{"formula": "amorphous In-Zn oxide (In:Zn = 1:2)", "case": "O atom (bonded to 3 In and 1 Zn; 2.44 Å from the defect) at an O vacancy (charge 0; the missing O was bonded to 1 In and 3 Zn; nearest metals Zn at 1.5 Å, Zn at 1.7 Å, Zn at 1.8 Å, In at 2.8 Å and In at 2.9 Å)", "xc": "HSE06 on r²SCAN geometries", "remark": "such values missed their lab check; a learned potential made the glass; the sign means little, as η is near 1", "oxygen-17 quadrupolar coupling C_Q [MHz]": 2.93}
{"formula": "In-Ga-Zn oxide (amorphous, 1:4:1 metal atomic ratio)", "case": "O atom (bonded to 1 In, 2 Ga and 1 Zn; 3.45 Å from the defect) at interstitial H (charge +1; as a hydroxyl; nearest metals Ga at 2.4 Å, In at 2.7 Å, Ga at 3.0 Å, Zn at 3.1 Å and Ga at 3.4 Å)", "xc": "LAK on r²SCAN geometries", "remark": "such values missed their lab check; a learned potential made the glass; the sign means little, as η is near 1", "oxygen-17 quadrupolar coupling C_Q [MHz]": 1.97}
{"formula": "Ga-Zn-O in the amorphous phase (Ga:Zn at. ratio 1:2)", "case": "O atom (bonded to 1 Ga and 3 Zn at 1.87 to 2.19 Å), defect-free, melt-quenched sample 3", "xc": "LAK on r²SCAN geometries", "remark": "such values missed their lab check; a learned potential made the glass; the sign means little, as η is near 1", "oxygen-17 quadrupolar coupling C_Q [MHz]": 2.93}
{"formula": "In-Ga-Zn oxide (amorphous, 1:1:4 metal atomic ratio)", "case": "O atom (bonded to 1 Ga and 3 Zn at 1.84 to 2.48 Å), defect-free, melt-quenched sample 6", "xc": "r²SCAN with semicore states", "remark": "such values missed their lab check; a learned potential made the glass; the sign means little, as η is near 1", "oxygen-17 quadrupolar coupling C_Q [MHz]": 3.35}
{"formula": "In-Ga-Zn oxide (amorphous, 1:3:6 metal atomic ratio)", "case": "O atom (bonded to 1 Ga and 2 Zn at 1.85 to 1.92 Å) (the lower in coupling of 2 such), defect-free, melt-quenched sample 6", "xc": "LAK on r²SCAN geometries", "remark": "such values missed their lab check; a learned potential made the glass", "oxygen-17 quadrupolar coupling C_Q [MHz]": 5.08}
{"formula": "In-Ga-Zn oxide (amorphous, 3:1:1 metal atomic ratio)", "case": "O atom (bonded to 3 In and 1 Zn; 3.07 Å from the defect) at an O vacancy with one H 2.2 Å away (charge -1; as H on metal; the missing O was bonded to 2 In and 1 Zn; the metals nearest to the vacant site are In at 1.6 Å, Zn at 1.7 Å, In at 2.4 Å, Ga at 3.3 Å and In at 3.5 Å)", "xc": "LAK on r²SCAN geometries", "remark": "such values missed their lab check; a learned potential made the glass; it may ionize in a larger cell; metals trap two of the electrons, and in HSE06 such forms are almost never as stable as charge +1", "oxygen-17 quadrupolar coupling C_Q [MHz]": -1.76}
{"formula": "amorphous In-Ga-Zn oxide (In:Ga:Zn = 2:3:1)", "case": "O atom (bonded to 1 In and 2 Ga; 3.83 Å from the defect) at an O vacancy holding one H (charge +1; as H on metal; the missing O was bonded to 2 In and 2 Ga; nearest metals Ga at 1.9 Å, Ga at 2.2 Å, In at 2.4 Å, In at 2.4 Å and Zn at 3.5 Å)", "xc": "HSE06 on r²SCAN geometries", "remark": "such values missed their lab check; a learned potential made the glass", "oxygen-17 quadrupolar coupling C_Q [MHz]": 6.11}
{"formula": "In-Ga-O in the amorphous phase (In:Ga at. ratio 2:1)", "case": "O atom (bonded to 3 In and 1 Ga; 2.41 Å from the defect) at an O vacancy holding two H (charge 0; as two H on metals; the missing O was bonded to 1 In and 2 Ga; nearest metals Ga at 2.0 Å, Ga at 2.1 Å, In at 2.4 Å, In at 2.9 Å and Ga at 3.6 Å)", "xc": "HSE06 on r²SCAN geometries", "remark": "such values missed their lab check; a learned potential made the glass", "oxygen-17 quadrupolar coupling C_Q [MHz]": -2.57}